Computed values

TlSe-type TlInTe2 by HSE -> theoretical smallest direct gap 1.10 eV
TaMoO4 (space group P21/c) by r2SCAN+U -> theoretical smallest direct gap 2.06 eV
Cs2LiAs7 (space group P2_1) by HSE -> theoretical smallest direct gap 2.16 eV
NH4F (space group P-43m) by HSE -> theoretical smallest direct gap 8.93 eV
Cs2KRhF6 (space group Fm-3m) by r2SCAN+rVV10 -> theoretical smallest direct gap 2.78 eV
ErScO3 (space group Pnma) by GGA-PBE (remark: 4f levels left out) -> theoretical smallest direct gap 4.56 eV
K2PtCl4 (space group P4/mmm) by HSE -> theoretical smallest direct gap 3.43 eV
Pb2ZnTeO6 (space group R-3) by HSE -> theoretical smallest direct gap 3.66 eV, density 9.06 g/cm3, E_compound − E_competing phases 51 meV atom⁻¹
WTeSe (space group P63mc) by HSE -> theoretical smallest direct gap 1.70 eV
Rb2ZrF6 (space group P-3m1) by HSE -> theoretical smallest direct gap 9.13 eV
BaSr5O6 (space group P4/mmm) by HSE -> theoretical smallest direct gap 3.68 eV
PdSBr2 (space group P-1) by HSE -> theoretical smallest direct gap 2.36 eV
zinc-blende BeS (space group F-43m) by HSE -> theoretical smallest direct gap 6.79 eV
antifluorite Mg2Sn (space group Fm-3m) by r²SCAN -> theoretical smallest direct gap 2.02 eV; vs observed: smallest direct gap 1.2 eV
CsLa2I4Cl (space group I4/mcm) by HSE06+D3 -> theoretical smallest direct gap 0.83 eV, density 5.59 g/cm3
RbAlF4 (space group I4/mcm) by r²SCAN -> theoretical smallest direct gap 8.19 eV